Crystal & Space group & System & Method & Remark & Result \\
\hline
the gas-phase dissociative electron attachment e⁻ + HfBr(NMe2) → HfBr⁻ + NMe2 & - & - & ωB97M-V//ωB97X-D3(BJ) & not checked against measurements; the spin-orbit correction may lower a closed shell slightly too much & thermochemical threshold energy at 0 K 3.51 eV \\
amorphous SiC:H dielectric whose H atomic fraction is 42% (represented by Si$_{40}$C$_{44}$H$_{60}$) & - & reaction Si-Si + H2O → Si-OH + H-Si of one molecule with one Si-Si bond, at one 2.4 Å bond picked as typical, with the attacked Si bonded to 1 H, 1 C and 2 Si, and the leaving Si to 3 C and 1 Si at angles of 89°, 111° and 119° to the bond, at the transition state & r²SCAN+rVV10 & the glass is a bond-switching model & imaginary wavenumber with the rest of the glass held still 427 cm-1; distance from the attacked Si to the leaving Si 3.15 Å; distance from the attacked Si to the molecule's O 1.77 Å; distance from the molecule's O to the transferred H 1.06 Å; distance from the leaving Si to the transferred H 2.39 Å \\
SiF2CH3 adsorbed on Co/Si-terminated CoSi(100) & - & - & rev-vdW-DF2 & this method missed its lab check & formation energy (against CH4(g), SiH4(g), HF(g) and H2(g)) -3.35 eV \\
amorphous In-Zn-O with In:Zn = 1:5 & - & In atom (neighbours O at 2.10, 2.11, 2.18, 2.22 and 2.34 Å; nearest metal Zn at 3.01 Å; 6.63 Å from the defect) at an O vacancy (charge +1; the missing O was bonded to 2 In and 2 Zn; nearest metals Zn at 2.0 Å, In at 2.3 Å, Zn at 2.5 Å, In at 2.9 Å and Zn at 3.3 Å) & r2SCAN meta-GGA & not checked against measurements; a learned potential made the glass; it may ionize in a larger cell; this method's Ga and In couplings were 30 to 70% too small in two measured radicals; the isotropic part lacks core polarization; this form is never the stable one in HSE06 & isotropic ¹¹⁵In hyperfine coupling 126 MHz; principal ¹¹⁵In hyperfine value (smallest in size) 126 MHz; principal ¹¹⁵In hyperfine value (middle in size) 126 MHz; principal ¹¹⁵In hyperfine value (largest in size) 127 MHz \\
4H-SiC & - & Cu dopant on a C site, 4H polytype, quasi-cubic (k) C site, charge +3, Cu relaxed off the site & DFT (PBEsol) & from a small supercell, whose images affect the defect strongly & distance from Cu to Si (the nearest Si among the neighbors of Cu and of its starting site) 2.27 Å; stretching force constant between Cu and Si (the nearest Si among the neighbors of Cu and of its starting site) 7.0 eV/Å²; distance from Cu to Si (the 2nd to 4th nearest Si among the neighbors of Cu and of its starting site) 2.30 Å; stretching force constant between Cu and Si (the 2nd to 4th nearest Si among the neighbors of Cu and of its starting site) 5.8 eV/Å² \\
zinc-blende AlP & F-43m & Si on Al's site, charge +1, no free-carrier scattering, 1e20 defects/cm³ & HSE06 (partly with r²SCAN force constants) + T-matrix and Boltzmann transport & the same calculation in r2SCAN missed its lab check on dopants that give free carriers; the defect's scattering is probably a little low & mean phonon-defect scattering rate from the force-constant change alone (1 THz) 0.012 ns⁻¹; mean phonon-defect scattering rate from the force-constant change alone (1.5 THz) 0.065 ns⁻¹; mean phonon-defect scattering rate from the force-constant change alone (2 THz) 0.24 ns⁻¹; mean phonon-defect scattering rate from the force-constant change alone (3 THz) 2.9 ns⁻¹; mean phonon-defect scattering rate from the force-constant change alone (4 THz) 16 ns⁻¹; mean phonon-defect scattering rate from the force-constant change alone (6 THz) 39 ns⁻¹ \\
F⁻-promoted Si–Ge bond hydrolysis of the SiGe cluster model SiH$_{2}$(GeH$_{3}$)-GeH$_{3}$ in water & - & 3 further explicit waters, etchant at 1 mol/L, direct path with no adduct & ωB97M-V/C-PCM//B3LYP-D4 & this method missed its lab check & Gibbs energy of the reactant complex relative to the separated reactants (25 °C) 40.9 kJ/mol; Gibbs energy of the intermediate relative to the separated reactants (with the bond broken and a new group on the center, 25 °C) 62.8 kJ/mol; Gibbs energy of the second transition state relative to the separated reactants (H transfer, 25 °C) 80.4 kJ/mol; Gibbs energy of the product complex relative to the separated reactants (25 °C) -24.0 kJ/mol \\
dissociation step SiCl$_{3}$CH$_{3}$(a) → CH$_{3}$(a) + SiCl$_{3}$(a) on the Si-terminated C49-TiSi$_{2}$(021) slab (bulk cell with a < c < b) & - & - & rev-vdW-DF2 & this method missed its lab check & activation barrier from the adsorbed reactant 1.71 eV; energy of the transition state relative to the gas-phase reactant 1.33 eV \\
quartz (SiO$_{2}$) & #154 & F dopant on an O site complexed with a Mg dopant on a Si site, charge 0, spin 1/2, about C1 symmetry, nucleus: Mg with 3 O at 1.82 to 1.99 Å and 1 F at 1.95 Å, part of the defect, 1.99 Å from the atom with the most spin & HSE06 hybrid DFT & HSE06, which gave the structure, may spread the hole too far & quadrupole coupling eQVzz/h of ²⁵Mg -24.3 MHz; field-gradient asymmetry η 0.51; net spin on the atom (in its Voronoi cell) -0.005 electrons; net s spin on the atom (in its PAW sphere) -0.001 electrons; net p spin on the atom (in its PAW sphere) -0.002 electrons; net d spin on the atom (in its PAW sphere) -0.001 electrons \\
low-density a-InGaZnO$_{4}$ (ρ = 4.75 g/cm³) & - & O atom (bonded to 1 In, 1 Ga and 1 Zn; 2.98 Å from the defect) at an O vacancy (charge 0; the missing O was bonded to 2 In and 1 Ga; nearest metals In at 1.5 Å, Ga at 1.9 Å, Zn at 3.0 Å, In at 3.1 Å and Ga at 3.4 Å) & LAK on r²SCAN geometries & such values missed their lab check; a learned potential made the glass; includes a lasting rearrangement of the glass & quadrupole coupling C_Q of ¹⁷O 4.66 MHz \\
2×1-reconstructed Si$_{0.5}$Ge$_{0.5}$(100) surface, one F per dimer atom & - & etch step H(g) → H (on its neighbour Si), with the surface's Ge-Si parted (the first reaction of H• near the Ge-Si back bond of (*Si)2(*SiF)GeF), at a site where one Si atom starts bonded to Si at 2.35, Ge at 2.39, Ge at 2.40, Ge at 2.40 Å, 1.22 nm² cell & r²SCAN+rVV10 & not checked against measurements; one random arrangement of the alloy & reaction energy (from the separated reactants to the product) -1.24 eV \\
gas-phase reaction CH3C(CH3)C(CH3)CH3 → CH3C(CH3)CCH3 + CH3 & - & - & RPBE//PBE0-D3(BJ) & not checked against measurements & reaction enthalpy at 298 K 351.3 kJ/mol \\
polar orthorhombic (Pca21) Hf0.5Zr0.5O2 with Ca on 3.12% of the cation sites and compensating vacancies on 1.56% of the O sites & - & (001) film at 0% biaxial strain, one quasi-random Zr16Hf15CaO63 cell & r²SCAN+rVV10 & - & mean Bader charge of Ca 1.58 e; mean Bader charge of Hf 2.73 e; mean Bader charge of Zr 2.69 e; mean Bader charge of O -1.36 e \\
elementary step SiH$_{4}$(ads) + Br(ads) → SiH$_{3}$(ads) + HBr(ads) on the Si-terminated (10$\bar{1}$2) surface of NbSi$_{2}$ & - & - & optB88-vdW//rev-vdW-DF2 & the same calculation in rev-vdW-DF2 missed its lab check; the surface itself rearranges; a lower path, on which other bonds change too, may exist; only an estimate, as no saddle converged & activation barrier from the separately adsorbed reactants 1.78 eV \\
the aqueous cleavage of the Ta-O bond of TaO(OH)2-OTaO(OH)2 (a cluster model of Ta2O5) by acid hydrolysis with H3O⁺ & - & 4 further explicit waters, etchant at 1 mol/L, hydrolysis & r²SCAN-D4/SMD//B3LYP-D4 & this method missed its lab check; includes the metal's uptake of water; the metal may hold too few waters; forms with a further bridge, which can be much lower, were left out & Gibbs energy of the reactant complex relative to the separated reactants (25 °C) -83.2 kJ/mol; Gibbs energy of the transition state relative to the separated reactants (Ta-O breaks, 25 °C) -18.1 kJ/mol; Gibbs energy of the product complex relative to the separated reactants (25 °C) -37.6 kJ/mol \\
Mo (110), bare & - & MoO2Cl2 adsorbed on a full inhibitor layer of ethanol (bound by EtOH → C2H5O* + ½ H2; 5.9 per nm²), less one molecule per cell,, 1.54 nm² cell, gas at 10 Pa & transition-state theory on r²SCAN+rVV10 & not checked against measurements; the reference layer relaxed to a lower form; with estimated vibrations & log10 of the equilibrium fractional coverage by the intact molecule, ignoring reactions (400 °C) 0.0 \\
bare TiN(100) & - & reaction Mo(NMe2)4 → C8H23MoN4* + H* (by C-H scission, on the surface's metal atoms; Mo(NMe2)4 = tetrakis(dimethylamido)molybdenum) at a full inhibitor layer of acetylacetone (enol) (bound by Hacac → C5H7O2* + ½ H2; 3.4 per nm²), 1.78 nm² cell, gas at 10 Pa & transition-state theory on rev-vdW-DF2//r²SCAN+rVV10 & not checked against measurements; from a constrained structure, not a true saddle; its electronic state is in doubt; with estimated vibrations & Arrhenius activation energy of the reaction from the adsorbed state (250 °C) 3.53 eV; log10 of the rate constant of the reaction from the adsorbed state in s⁻¹ (250 °C) -26.0; log10 of the reaction probability per collision (250 °C) -41.0 \\
W & #223 & Ru diffusing interstitially & PBEsol on r²SCAN geometries & not checked against measurements & solution energy at the highest saddle (against bulk Ru) 7.37 eV \\
otherwise H-terminated Si(001)-(2×1) with rebonded SB steps & - & reaction Si2H6(g) → Si2H5* + H* (dissociative adsorption) at two neighbouring rebonded atoms at a step's foot (bare Si and bare Si), 4.73 nm² cell & RPBE//r²SCAN+rVV10 & r2SCAN+rVV10 missed its lab check on barriers & activation barrier (from the adsorbed state) 0.02 eV; transition-state energy (relative to the separated reactants) 0.25 eV; reverse barrier 2.16 eV; overall barrier (largest rise from any state to a later one) 0.25 eV \\
He + Au system (two neutral atoms in free space) & - & lowest electronic state found & scalar-relativistic r²SCAN & - & energy of the next electron configuration found above the lowest (0.35 Å apart) 0.71 eV; energy of the next electron configuration found above the lowest (0.4 Å apart) 0.84 eV; energy of the next electron configuration found above the lowest (0.45 Å apart) 0.92 eV; energy of the next electron configuration found above the lowest (0.5 Å apart) 0.98 eV \\
gas-phase reaction CoCl2 → CoCl + Cl & - & - & a collision-limit estimate on CCSD(T)//PBE0-D3(BJ) & not checked against measurements; a large T1 diagnostic & log10 of an upper bound on the high-pressure rate constant in s⁻¹ (200 °C) -30.8; log10 of an upper bound on the high-pressure rate constant in s⁻¹ (300 °C) -22.6; log10 of an upper bound on the high-pressure rate constant in s⁻¹ (400 °C) -16.8 \\
gas-phase ion-pair process e⁻ + YH$_{2}$(OH) → YH$_{2}$⁺ + OH⁻ + e⁻ & - & - & B2GP-PLYP-D3(BJ)//ωB97X-D3(BJ) & not checked against measurements & thermochemical threshold energy at 0 K 10.09 eV \\
the gas-phase dissociation LaBr2(NH2)⁻ → LaBr(NH2)⁻ + Br & - & - & ωB97M-V//ωB97X-D3(BJ) & not checked against measurements & dissociation energy at 0 K 4.76 eV \\
anti-CdI2-type Ti$_{2}$O & - & r2SCAN structure & HSE06 + Boltzmann transport with a constant mean free path & the same calculation in r2SCAN missed its lab check; a component's sign depends on the scattering that is assumed & ordinary weak-field Hall coefficient at 295 K (negative if electron-like) (field along a) -3.85 ×10⁻¹⁰ m³/C; ordinary weak-field Hall coefficient at 295 K (negative if electron-like) (field along c) 0.330 ×10⁻¹⁰ m³/C; ordinary weak-field Hall coefficient at 295 K (negative if electron-like) (averaged over directions) -2.46 ×10⁻¹⁰ m³/C \\
Ge & - & B on a lattice site complexed with an interstitial O atom, in its lowest form at each charge & HSE06 hybrid DFT & - & lowest principal value of the elastic dipole (positive if it expands the crystal) (charge -1, Fermi level at the valence band top) -6.3 eV; middle principal value of the elastic dipole (positive if it expands the crystal) (charge -1, Fermi level at the valence band top) -6.1 eV; highest principal value of the elastic dipole (positive if it expands the crystal) (charge -1, Fermi level at the valence band top) 6.8 eV \\
gas-phase reaction SiF3(NHiPr) → SiHF3 + HN=CMe2 & - & - & transition-state theory on PBE0-D3(BJ) & not checked against measurements & log10 of the high-pressure rate constant in s⁻¹ (200 °C) -18.4; log10 of the high-pressure rate constant in s⁻¹ (300 °C) -13.0; log10 of the high-pressure rate constant in s⁻¹ (400 °C) -9.1 \\
amorphous Al$_{2}$O$_{3}$ surface bearing 7.2 OH groups per nm² & - & reaction O-H* + AlMe3 → O-AlMe2* + CH4 (AlMe3 = trimethylaluminium) at a full inhibitor layer of (dimethylamino)trimethylsilane (bound by SiMe3(NMe2) + H* → SiC3H9* + C2H7N; 2.7 per nm²), 1.11 nm² cell, gas at 10 Pa & transition-state theory on rev-vdW-DF2//r²SCAN+rVV10 & not checked against measurements; one patch of a glass that a learned potential made; the slab has a lower form; with estimated vibrations & log10 of the net rate per site in s⁻¹, ignoring competing reactions (150 °C) -0.4; log10 of the net rate per site in s⁻¹, ignoring competing reactions (250 °C) -0.8; log10 of the net rate per site in s⁻¹, ignoring competing reactions (350 °C) -1.0 \\
Co substituting for Al at the Σ3 (111)[1$\bar{1}$0] symmetric tilt grain boundary in CsCl-type RuAl & - & 3.24 solute atoms per nm² & r²SCAN + Landauer transport & this method missed its lab check on pure metals' clean boundaries; what a magnetic solute adds depends strongly on the functional; the functionals differ on the solute's moment; may not be converged & specific resistance of one spin channel alone (spin up) 4.39 fΩ m²; specific resistance of one spin channel alone (spin down) 3.94 fΩ m² \\
amorphous phase of In-Ga-Zn-O with 1:4:1 cation stoichiometry & - & Zn atom (bonded to 5 O at 1.92 to 2.17 Å), defect-free, quenched sample 2 & LAK on r²SCAN geometries & such values missed their lab check; a learned potential made the glass & quadrupole coupling C_Q of ⁶⁷Zn 19.3 MHz \\
formation of Rh(CH$_{2}$CHCH$_{2}$)(SiH$_{3}$)$_{2}$(CO)$_{2}$ from Rh(CH$_{2}$CHCH$_{2}$)(CO)$_{2}$ and Si$_{2}$H$_{6}$ by gas-phase oxidative addition & - & - & transition-state theory with Eckart tunneling on r²SCAN-D4//ωB97X-D3(BJ) & the same calculation in ωB97M-V missed its lab check on rates; may be far slower at low pressure & log10 of the rate constant in cm³ molecule⁻¹ s⁻¹ (100 °C, high-pressure limit) -19.1; log10 of the rate constant in cm³ molecule⁻¹ s⁻¹ (200 °C, high-pressure limit) -18.2; log10 of the rate constant in cm³ molecule⁻¹ s⁻¹ (300 °C, high-pressure limit) -17.6; log10 of the rate constant in cm³ molecule⁻¹ s⁻¹ (400 °C, high-pressure limit) -17.2 \\
h-BN & P63/mmc & vacancy of B next to interstitial H, at the measured lattice, charge -1, C2v symmetry & DFT (PBEsol) & - & bond length H-N (at the defect) 1.039 Å; distance H···N (to the nearest acceptor that the defect's H faces) 1.828 Å \\
aqueous conversion of [Sn(C2H4NO2)(H2O)2]⁺ (distorted seesaw, singlet, ligand bound by 1 amine N and 1 carboxyl O) to [Sn(C2H5NO2)(OH)(H2O)2]⁺ (seesaw, singlet, ligand bound by 1 carboxyl O, protonated at amine N) & - & balanced by liquid water; ligand, in any protonation state: glycinate & ωB97M-V/SMD//B3LYP-D4 with no outer waters & not checked against measurements & standard Gibbs energy change at 25 °C 12.3 kJ/mol \\